DFT results

DFT (r2SCAN) gives RhZnSb (F-43m) a N(E) within ~0.2 eV of E$_{F}$ of 0.492 states/eV per atom and a Fermi velocity averaged over the Fermi surface of 8.510 10⁵ m/s.

HSE12s gives the (010) surface of SrAgAl2Si (Imm2) (8.8 Å film) a N(E) within ~0.2 eV of E$_{F}$ of 0.281 states/eV per atom.

WC predicts that In$_{2}$PAs (P4/mmm) has a N(E) within ~0.2 eV of E$_{F}$ of 0.533 states/eV per atom and a Fermi velocity averaged over the Fermi surface of 6.949 10⁵ m/s.

rev-vdW-DF2 predicts that an atomically thin sheet of HfTaS2Se2 (P2/m) (1 ML) has a N(E) within ~0.2 eV of E$_{F}$ of 0.358 states/eV per atom.

r2SCAN+SOC predicts that Mn$_{2}$Rh$_{3}$Si (010) (Cmmm) (d$_{slab}$ = 6.3 Å) has a N(E) within ~0.2 eV of E$_{F}$ of 0.577 states/eV per atom, a largest local magnetic moment (spin contribution) of 4.153 Bohr magnetons and a maximum absolute local orbital moment of 0.038 Bohr magnetons.

vdW-DF3-opt1 predicts that BaIr$_{2}$GaSn (100) (P4/nmm) (d$_{slab}$ = 8.9 Å) has a N(E) within ~0.2 eV of E$_{F}$ of 0.514 states/eV per atom.

hybrid DFT (HSE06) gives the (110) surface of Mg3TaPd4 (P4/mmm) (4.1 Å film) (remark: doubtful) a N(E) within ~0.2 eV of E$_{F}$ of 0.539 states/eV per atom.

DFT (PBEsol) predicts that Co$_{4}$CuAl$_{5}$ (110) (P4/mmm) (d$_{slab}$ = 8.0 Å) has a N(E) within ~0.2 eV of E$_{F}$ of 0.664 states/eV per atom.

MS-PBEl predicts that Mg$_{2}$Pd (101) (I4/mcm) (d$_{slab}$ = 10.5 Å) has a N(E) within ~0.2 eV of E$_{F}$ of 0.424 states/eV per atom.

DFT (PBEsol) predicts that beta-cobalt (111) (d$_{slab}$ = 18.0 Å) has a N(E) within ~0.2 eV of E$_{F}$ of 1.077 states/eV per atom, a spin polarization near the Fermi level of -71.62 %, a largest local magnetic moment (spin contribution) of 1.686 Bohr magnetons and an orbital magnetic moment μ$_{L}$ of the most magnetic species of 0.070 Bohr magnetons.

r2SCAN+D3(BJ)-ATM predicts that SrYO (110) (C2/m) (d$_{slab}$ = 7.8 Å) has a N(E) within ~0.2 eV of E$_{F}$ of 0.773 states/eV per atom.

DFT (r2SCAN) predicts that V$_{2}$RhPd$_{2}$ (101) (I4/mmm) (d$_{slab}$ = 8.0 Å) (remark: doubtful) has a N(E) within ~0.2 eV of E$_{F}$ of 0.802 states/eV per atom, a spin polarization near the Fermi level of 4.45 % and a largest local magnetic moment (spin contribution) of 2.047 Bohr magnetons.

DFT (PBEsol) predicts that TaWCN (P$\bar{6}$m2) has a N(E) within ~0.2 eV of E$_{F}$ of 0.178 states/eV per atom, a polycrystalline shear modulus in the Voigt-Reuss-Hill approximation of 246.5 GPa, an isotropic Young's modulus in the Voigt–Reuss–Hill (VRH) scheme of 604.9 GPa, a second-order elastic constant C$_{11}$ of 664.4 GPa, a second-order elastic constant C$_{12}$ of 237.0 GPa and a second-order elastic constant C$_{13}$ of 170.7 GPa.

hybrid DFT (HSE06) gives YbAg$_{2}$Si$_{2}$ (100) (I4/mmm) (d$_{slab}$ = 8.3 Å) (remark: doubtful) a N(E) within ~0.2 eV of E$_{F}$ of 0.300 states/eV per atom.

hybrid DFT (HSE06) gives Ta$_{3}$TiC$_{3}$Si (010) (Cm) (d$_{slab}$ = 4.6 Å) a N(E) within ~0.2 eV of E$_{F}$ of 0.330 states/eV per atom.

r2SCAN+SOC gives the (100) surface of Ca3Pd2Au7 (C2/m) (4.5 Å film) (remark: doubtful) a N(E) within ~0.2 eV of E$_{F}$ of 0.426 states/eV per atom.